compound	symmetry	method	magnetic moment [μB per atom]
CsHf6Zr3N12	P31m, #157	r²SCAN	0.0
Sr2Bi2O7	Imma, #74	r²SCAN	0.0
Pd2Pt2Cu	R-3m, #166	r²SCAN	0.0
hexagonal close-packed Al	-	r²SCAN	0.0